{"formula": "Nb3Cl8", "sg": "#156", "xc": "r2SCAN+rVV10", "ρ_calc [g/cm³]": 3.82, "decomposition energy ΔE_d (compound minus competing phases) [meV per atom]": -43, "crystal binding energy relative to isolated atoms [eV per atom]": 4.45, "lab value": "Nb3Cl8 (hexagonal, P-3m1): density = 3.87 g/cm³ (X-ray density)"}
{"formula": "MnSc2O2I4", "sg": "P-4m2", "xc": "r2SCAN+rVV10", "largest local moment [Bohr magnetons]": 4.29, "magnetisation μ_0M [T]": 0.00, "energetic preference for ferromagnetism over the lowest-lying alternative ordering [meV per magnetic atom]": -112}
{"formula": "K3U4O12", "sg": "C2/m", "xc": "r2SCAN+U", "formation energy [eV per atom]": -3.14}
{"formula": "SrIF", "sg": "P4/nmm", "xc": "r²SCAN", "formation energy [eV per atom]": -3.15}